{"formula": "N_O with added H near the a-HfO2/a-In2O3 interface", "case": "5.5 Å deep in a-In2O3, measured from interface 1", "xc": "HISS", "remark": "one site in one model; shallow levels aren't counted; the passivant doesn't stay bonded at the defect; includes a wider rearrangement of the stack; a more oxidized form may be more stable", "stable charge q between the valence and conduction band edges of a-In2O3 [e]": 6}